Compound	Symmetry	Functional	Remark	Total magnetic moment per atom [Bohr magnetons per atom]
Tb-Zn-Tl compound Tb2ZnTl3	P3m1, no. 156	DFT (r2SCAN)	4f moments left out	0.00
mercury palladium platinum sulfide HgPd2Pt2S5	C2/c, no. 15	r²SCAN+rVV10	-	0.00
Br5 Ca4 Sb1	C2/m, no. 12	r²SCAN+rVV10	-	0.00
palladium beryllium boride PdBe2B	P-3m1, no. 164	DFT (r2SCAN)	-	0.00
Mo3Se2S4	Cmcm	r²SCAN+rVV10	-	0.00
Ba-Tl-Ga compound BaTl2Ga2	I4/mmm, no. 139	DFT (r2SCAN)	-	0.00
Ge1 Mg2 P4 Sn1	I-4, no. 82	DFT (LDA)	-	0.00
KZnAs	P-6m2	r²SCAN+rVV10	-	0.00
fluorite-type cobalt disilicide	-	DFT (PBEsol)	-	0.00
Au1 Cl1 S1	P21/c, no. 14	r²SCAN+D4	-	0.00
LuNiZnIn4	P4/mmm	DFT (PBEsol)	-	0.00
Ru-Hf-Ga compound Ru2HfGa	Fm-3m, no. 225	DFT (r2SCAN)	-	0.00
potassium palladium fluoride K3PdF5	C2/m, no. 12	r²SCAN+rVV10	-	0.00
AuAlGeSe4	Pc	DFT (r2SCAN)	-	0.00
lithium copper phosphide LiCu2P	P-3m1, no. 164	DFT (r2SCAN)	-	0.00
hafnium zirconium iodide HfZrI4	P21/m, no. 11	r²SCAN+rVV10	-	0.00
lithium tin fluoride LiSnF3	R3m, no. 160	rev-vdW-DF2	-	0.00
potassium metatantalate	Pm-3m, no. 221	hybrid DFT (HSE06)	-	0.00
strontium magnesium arsenide SrMg2As2	P-3m1, no. 164	r²SCAN+rVV10	-	0.00
zirconium niobium thallium carbide ZrNbTlC	P-3m1, no. 164	DFT (r2SCAN)	-	0.00
TaMoS4	Pm	DFT (r2SCAN)	-	0.00
magnesium beryllium fluoride MgBeF4	C2/m, no. 12	DFT (r2SCAN)	-	0.00
RbNaZn3O4	Cm	DFT (r2SCAN)	-	0.00
Rh-Pb compound RhPb	P6/mmm, no. 191	DFT (r2SCAN)	-	0.00
Ba3 Lu1 O9 Sb2	Immm, no. 71	DFT (r2SCAN)	-	0.00
Zr-Nb-Mo-Al compound Zr2Nb2MoAl	C2/m, no. 12	DFT (r2SCAN)	the magnetic order is undecided	0.14
Br2 Ge1 Pm2	R-3m, no. 166	vdW-DF3-opt2	4f moments left out	0.00
caesium peroxide	Immm, no. 71	r²SCAN+rVV10	-	0.00
BiAl(BO3)2	C2	DFT (r2SCAN)	-	0.00
Al2BP3O12	C2	DFT (r2SCAN)	-	0.00
Ge4 S1 Se3	Pm, no. 6	r²SCAN+rVV10	-	0.00
barium hydroxide bromide	P63mc, no. 186	DFT (r2SCAN)	-	0.00